First-principles data

Within PBEsol, the Ca_C defect in 3C-SiC (space group F-43m, no. 216) (charge +2, Ca relaxed off the site) (remark: from a small supercell, whose images affect the defect strongly) is found to have a smallest eigenvalue of the on-site force-constant matrix of Ca of 4.7 eV/Å², an on-site IFC of Ca (intermediate axis) of 13.5 eV/Å² and a maximum principal value of the onsite force-constant tensor Φii of the calcium atom of 22.4 eV/Å².